Calculated properties

the loss of one H atom from adsorbed CH₂CCH to the Ru(101̄1) surface, leaving CHCCH* and H* was studied in harmonic transition-state theory on rev-vdW-DF2 (remark: this method missed its lab check on barriers), where its log10(k_1/s⁻¹), forward step, T = 200 °C equals 10.4, its log10(k_1/s⁻¹), forward step, T = 300 °C equals 10.9, its log10(k_1/s⁻¹), forward step, T = 400 °C equals 11.3 and its common logarithm of the rate constant of the back reaction in s⁻¹ per site, at 300 °C and unit coverages equals 6.0. Within harmonic transition-state theory on RPBE//rev-vdW-DF2, the reaction MoO(acac)2(OH)* → MoO2(acac)2* + H* on Mo(321) (acac: acetylacetonate) is found to have a log10(k_1/s⁻¹), forward step, T = 200 °C of 9.7, a log10(k_1/s⁻¹), forward step, T = 300 °C of 10.3 and a log10(k_1/s⁻¹), forward step, T = 400 °C of 10.8.